DFT results

Task: estimate the HSEsol result for Pb replacing Mg (Pb(Mg)) in AlPd5Mg2 in Pbam, no. 55 (1 out of 8).
Answer: average DOS within approximately ±0.4 eV of the Fermi level 0.182 states/eV per atom